* SrCu2Ga [R-3m, no. 166], (0001) surface orientation, [11-20] transport direction, no grain boundaries, purely diffuse surface scattering: r2SCAN + a Boltzmann size-effect model (remark: not checked against measurements; its bulk resistivity comes from a calculation that missed its lab check) ρ(295 K) of a square wire, w = h = 5 nm 24.7 μΩ cm, ρ(295 K) of a square wire, w = h = 10 nm 17.0 μΩ cm, ρ(295 K) of a square wire, w = h = 20 nm 13.2 μΩ cm
* B19 MoRh, (101) surface orientation, [010] transport direction, no grain boundaries, purely diffuse surface scattering: PBEsol + a Boltzmann size-effect model (remark: not checked against measurements; its bulk resistivity comes from a calculation that missed its lab check; the lattice has imaginary phonons at 295 K in one or more functionals) ρ(295 K) of a square wire, w = h = 5 nm 16.6 μΩ cm, ρ(295 K) of a square wire, w = h = 10 nm 13.4 μΩ cm, ρ(295 K) of a square wire, w = h = 20 nm 11.5 μΩ cm